DFT results

Crystal	System	Method	Remark	Result
rutile O2Sn	F_O-N_O pair, charge +1, spin 1/2, about C2v symmetry, nucleus: N with 3 Sn at 2.09 to 2.15 Å, part of the defect and with the most spin	r2SCAN on HSE06 geometries	-	quadrupole coupling eQVzz/h of ¹⁴N 3.91 MHz; net spin on the atom (in its Voronoi cell) 0.918 electrons
amorphous SiO_x (x = 1.5) in a supercell of composition Si44O66	reaction Si-O + NH3 → Si-NH2 + H-O of one molecule with one Si-O bond, at one typical 1.63 Å bond of the attacked SiO4 unit, leaving O shared by 2 Si with a bond angle of 156°, transition-state values	r2SCAN+rVV10	the glass is a bond-switching model	imaginary wavenumber with the rest of the glass held still 127 cm-1; distance from the attacked Si to the leaving O 2.50 Å; distance from the attacked Si to the molecule's N 1.86 Å; distance from the molecule's N to the transferred H 1.10 Å; distance from the leaving O to the transferred H 1.45 Å
the gas-phase ligand exchange RuCl2(CO)3 + Zn(C2H5)2 → Ru(C2H5)Cl(CO)3 + Zn(C2H5)Cl	-	ωB97M-V//ωB97X-D3(BJ)	not checked against measurements	reaction enthalpy at 298 K -116.0 kJ/mol; Gibbs energy of reaction at 100 °C and 1 bar -107.6 kJ/mol; Gibbs energy of reaction at 200 °C and 1 bar -105.9 kJ/mol; Gibbs energy of reaction at 300 °C and 1 bar -104.2 kJ/mol; Gibbs energy of reaction at 400 °C and 1 bar -102.6 kJ/mol
H/Si(100)-(2×1) at 1 ML coverage (one H on each dimerized Si)	band of the Si-H stretch of SiH bonded to three Si (4 modes per cell) at the reacting site before the step Si-H* + Mo(NtBu)2(NMe2)2 → Si-Mo(NtBu)2(NMe2)* + HNMe2, supercell cross-section 1.2 nm²	PBEsol	not checked against measurements	infrared intensity (per cell, field normal to the surface) 55 km/mol
amorphous Al2O3 sandwiched between TiN(001) electrodes with 5.2 additional O atoms/nm²	added Si atom (bonded to 5 O at 1.71 to 1.84 Å; 2.2 Å into the amorphous Al2O3 from the electrode's outer plane) at Si on Al's site (2.2 Å into the amorphous Al2O3 from the electrode's outer plane) in a stack	LAK ΔSCF on r2SCAN geometries	atoms' shifts narrowly missed their lab check; one small model of the interface; the stack has a lower, rebuilt form; the oxide's binding energies are probably too high	core-level Si 2p binding energy (from the Fermi level, calibrated to one measured line) 103.03 eV
the gas-phase dissociation La(NMe2)3 → La(NMe2)2 + NMe2	-	B2GP-PLYP-D3(BJ)//ωB97X-D3(BJ)	not checked against measurements	bond dissociation energy at 0 K 3.42 eV
(001)-stacked superlattice of perovskite-structured SrTiO3 and SrHfO3	2/2 layers, relaxed at zero stress, Pmc2₁, referred to pseudocubic axes, a ≤ b	LDA	the same calculation in PBEsol on the r2SCAN+rVV10 structure missed its lab check	optical permittivity along a 5.03; optical permittivity along b 5.03; optical permittivity along c 5.14
amorphous Ga-Zn oxide (Ga:Zn = 1:5)	O atom (bonded to 1 Ga and 3 Zn; to 1 Ga and 2 Zn without the defect; 3.55 Å from the defect) at interstitial H (charge +1; as a hydroxyl; nearest metals Zn at 2.5 Å, Ga at 2.5 Å, Zn at 2.5 Å, Zn at 2.6 Å and Zn at 2.7 Å)	r2SCAN	not checked against measurements; a learned potential made the glass; without the cell's charged background, about 0.2 eV higher per unit of positive charge; with the core hole its sign may differ	initial-state O 1s binding-energy shift (relative to its element's mean in the defect-free film) 0.01 eV; initial-state O 1s binding-energy shift (relative to the same atom without the defect) 0.23 eV